thermal ALD of Pt on Pt(111) from Pt(CH3)2(CO)2, then chd, doses: 10 Pa for 2 s then 100 Pa for 10 s, with 5 s purges, chd: 1,3-cyclohexadiene by a mean-field microkinetic model on rev-vdW-DF2 (worse than guessing on published processes) (remark: this model missed its lab check; the model has no sink for the precursor's carbon, so any that stays limits growth; no growth of Pt, with solid C favoured; that may be false, as this functional puts deposition too far uphill) => net growth per cycle (GPC) of Pt at 400 °C 0.00 atoms/nm²